DFT results

Crystal	Space group	Case	Method	Remark	Result
4H-silicon carbide	P6₃mc	complex formed by a C vacancy defect and N on the C site	r2SCAN	-	pairing energy (energy released on pairing) for N_C⁺ + Vac_C²⁺ -> (N_C–Vac_C)³⁺ -0.87 eV; pairing energy (energy released on pairing) for N_C⁺ + Vac_C⁺ -> (N_C–Vac_C)²⁺ -0.34 eV; pairing energy (energy released on pairing) for N_C⁺ + Vac_C⁰ -> (N_C–Vac_C)⁺ 0.15 eV; pairing energy (energy released on pairing) for N_C⁺ + Vac_C⁻ -> (N_C–Vac_C)⁰ 1.12 eV; pairing energy (energy released on pairing) for N_C⁺ + Vac_C²⁻ -> (N_C–Vac_C)⁻ 1.75 eV
monoclinic magnesium tetraphosphide (MgP₄)	P2₁/c	Mg vacancy defect	r2SCAN with HSE06 band edges	further charges may be stable	(0/−) defect level above the top of the valence band 0.04 eV; (0/−) defect level below the bottom of the conduction band 1.16 eV; (−/2−) defect level above the top of the valence band 0.16 eV; (−/2−) defect level below the bottom of the conduction band 1.04 eV
orthorhombic sodium aluminate (NaAlO₂)	Pna2₁	(100) surface plane, top layer O, then NaAl, from the bulk band edges	r2SCAN	-	ionization potential (IP) 6.38 eV
orthorhombic CoGeTe	Pbca	Te vacancy defect	r2SCAN with HSE06 band edges	-	(+/0) defect level above the top of the valence band 0.29 eV; (+/0) defect level below the bottom of the conduction band 0.51 eV
orthorhombic CdBe₂Se₃	Fdd2	Se vacancy defect, 16b site (0.0, 0.26, 0.14), under growth conditions most favorable to the defect	r2SCAN with HSE06 band edges	further charges may be stable	energy of formation for net charge +2 with the electron chemical potential at the VBM -0.61 eV; energy of formation for net charge +1 with the electron chemical potential at the VBM 0.86 eV; energy of formation for net charge 0 with the electron chemical potential at the VBM 2.02 eV; energy of formation for net charge -1 with the electron chemical potential at the VBM 4.74 eV; energy of formation for net charge -2 with the electron chemical potential at the VBM 7.92 eV
Zn2TeSe	P-4m2	Zn vacancy, in the growth that favours it most	r2SCAN+rVV10 with HSE06 band edges	-	energy of formation for net charge +2 with the electron chemical potential at the VBM 2.17 eV; energy of formation for net charge 0 with the electron chemical potential at the VBM 2.05 eV; energy of formation for net charge -1 with the electron chemical potential at the VBM 2.22 eV; energy of formation for net charge -2 with the electron chemical potential at the VBM 2.93 eV
defect chalcopyrite zinc thiogallate	-	N on the S site, growth conditions giving the lowest defect formation energy	r2SCAN with HSE06 band edges	-	energy of formation for net charge +3 with the electron chemical potential at the VBM 2.42 eV; energy of formation for net charge +2 with the electron chemical potential at the VBM 2.15 eV; energy of formation for net charge 0 with the electron chemical potential at the VBM 2.47 eV; energy of formation for net charge -1 with the electron chemical potential at the VBM 3.85 eV
cubic ordered GaAs₀.₂₅P₀.₇₅	P-43m	paired As-on-Ga and Ga-on-As antisites, charge: 0	r2SCAN	-	E_f (close antisite pair) 3.06 eV
α-zinc phosphate	C2/c	(001) surface plane, top layer ZnO, then O, from the bulk band edges	HSE06	-	CBM depth below vacuum 3.76 eV
tetragonal BeCdSn₂As₄	I-4	(121) surface plane, top layer a half-occupied layer of As, then Sn, from the bulk band edges	r2SCAN+rVV10	-	ionization potential (IP) 4.77 eV
monoclinic MnSb2S4	C2/m	neutral Sb vacancy, site 4i at 0.35 0 0.13, Sb-rich	r2SCAN+rVV10	-	formation energy 1.58 eV
CaV0.625Ti0.375O3	Pnma	random alloy	r2SCAN+U	-	formation energy from the elements -3.13 eV atom⁻¹
orpiment (As2S3)	P21/c	As vacancy, site 4e at 0.38 0.18 0.01	r2SCAN+rVV10 with HSE06 band edges	-	unpaired electron count at charge +1 0.00; unpaired electron count at charge 0 1; unpaired electron count at charge -1 0.00; unpaired electron count at charge -3 0.00
Sc2Ni2Sn	P4/mbm	(110) surface, ending in half a plane of Sc over 2 Sn and, on the other side, ending in half a plane of Sc over Ni	r2SCAN	-	average surface energy of the two slab faces 1.60 J/m^2; mean tensile surface stress τ (in-plane average) 1.2 N/m
rhombohedral GdCuO₂	R-3m	(11-20) surface plane, top layer GdCuO₂, then GdCuO₂, from the bulk band edges	HSE06	-	ionization potential (IP) 4.80 eV
orthorhombic ordered W₀.₂₅Mo₀.₇₅	Immm	(101) surface plane, top layer Mo, then W	r2SCAN	-	work function φ 3.87 eV
AgInSeS	Cc	In on Ag's site, in the growth that favours it most	r2SCAN+rVV10 with HSE06 band edges	further charges may be stable	energy of formation for net charge +2 with the electron chemical potential at the VBM -0.57 eV; energy of formation for net charge +1 with the electron chemical potential at the VBM 0.59 eV; energy of formation for net charge 0 with the electron chemical potential at the VBM 1.80 eV
antifluorite Na2Se	Fm-3m	F on Se's site	r2SCAN+rVV10 with HSE06 band edges	-	E_ZPL (hole capture, initial charge 0) 2.51 eV; reorganization energy for hole capture by the q = 0 defect 0.63 eV; average vibrational quantum for hole capture by a center of charge 0 23 meV; lower bound to the Huang-Rhys S factor for hole capture at a centre in charge state 0 27.6; classical hole capture barrier (q = 0) 1.40 eV; E_em (radiative h⁺ capture, initial charge 0) 1.88 eV
monoclinic AgBi₃O₆	P2/m	(110) surface plane, top layer O, then O and O	r2SCAN	-	filled surface-state position with respect to the VB maximum 0.36 eV; half the trace of the surface stress tensor (tensile positive) 0.0 N/m
Mn3Cr(PO4)6	R3	-	r2SCAN	-	formation energy from the elements -2.10 eV atom⁻¹
SrSiO3	P-1	O vacancy, site 2i at 0.43 0.37 0.4	r2SCAN with HSE06 band edges	further charges may be stable	E_ZPL (hole capture, initial charge +1) 3.24 eV; reorganization energy for hole capture by the q = +1 defect 3.35 eV
orthorhombic La₂BiCuS₅	Pnma	(001) surface plane, top layer Cu, then S	r2SCAN	-	bulk CBM minus lowest unoccupied surface-state energy 0.12 eV; half the trace of the surface stress tensor (tensile positive) 0.8 N/m
rhombohedral Ca₈AsP₃I₄	R-3m	Mn on the Ca site, Wyck. 18h, x/a = 0.16, y/b = 0.84, z/c = 0.6	r2SCAN+rVV10 with HSE06 band edges	-	unpaired electron count at charge +1 4; unpaired electron count at charge 0 5
CrB-type nickel monoboride	-	zinc dissolved at low concentration	r2SCAN	it replaces Ni; with a chemical potential of -0.49 eV for the replaced atom	ΔH_sol (elemental solute reference) 1.67 eV